crystal & case & functional & remark & integrated IR absorption intensity per cell, polarised along the surface normal [km/mol] \\
\hline
OH-terminated α-cristobalite SiO$_2$(101) with 4.9 single Si-OH groups per nm² & band of the antisymmetric Si-C stretch of CH3 bonded to Si (mixed with the rock of CH3 bonded to Si; one mode per cell) at the reacting site before the step O-SiMe3* + InMe3 → O-InMe2* + SiMe4 (earlier: SiMe3(NMe2) binds at O-H and loses NMe2 as HNMe2), 1.6 nm² cell & PBEsol & not checked against measurements; less sure, as it couples to atoms that were held & 0.3 \\
H-terminated Si(100)-(2×1) (one H per dimer atom) & band of the N-C stretch of CH2 bonded to C and N (mixed with the C-C stretch of CH3 bonded to C; the lower in wavenumber of 2 such; one mode per cell) at the reacting site after the step Si-H* + Hf(NEtMe)4 → Si-Hf(NEtMe)3* + HNEtMe, 1.2 nm² cell & r2SCAN+rVV10 & not checked against measurements; the product may have lower forms & 0.0 \\